Calculated properties

Compound; Space group; Case; Functional; Remark; Result
Mo2AlC; R3m, No. 160; (11-20) surface plane, t_film = 6.0 Å; r2SCAN; -; DOS near E_F (about ±0.2 eV) 0.818 states/eV per atom
Ti2Rh2CoCuAl2; P-4m2; Ni substituting for Co, 1 in 4; MACE-MPA-0 (machine-learned potential); -; energy of substitution 0.02 eV
CaMgGa2Al; I-4m2, No. 119; (1 0 0) surface plane, t_film = 8.5 Å; r²SCAN+rVV10; doubtful; DOS near E_F (about ±0.2 eV) 0.366 states/eV per atom
ScHfCoZn; P4mm, No. 99; Zr(Hf), 25% Zr doping; HSE06; doubtful; "net μ_spin per cell 4.393 μ_B; largest atomic spin magnetic moment 1.775 μ_B"